HISS run on O vacancy with Mg in place of Hf beside it near the interface of amorphous HfO2 on amorphous In2O3, 0.6 Å into the amorphous In2O3 from interface 1 (remark: one site in one model; a metastable level in HSE06; a nearby site is lower; a lower state of another sort isn't counted; the same calculation in HSE06 missed its lab check) finished: transition level above valence band of amorphous In2O3 (+1/0) = 1.37 eV